Lu2PtAl3 (R-3m), on the lattice of La2PtAl3 | PBEsol | resistivity from phonons at 300 K (in the basal plane): 42.05 μΩ cm | resistivity from phonons at 300 K (along c): 33.10 μΩ cm | electron-phonon coupling constant λ: 0.676 | electrons' mean free path at 300 K: 3.477 nm
zirconium digermanide (Fddd, No. 70) | LDA | formation energy: -0.62 eV per atom